Computed values

1. low-density non-crystalline InGaZnO4 (mass density 5.24 g/cm³), Zn atom (bonded to 4 O at 1.92 to 2.01 Å), quenched structure 3, no defects: HSE06 on r²SCAN geometries (remark: such values missed their lab check; a learned potential made the glass) quadrupole coupling C_Q of ⁶⁷Zn 38.4 MHz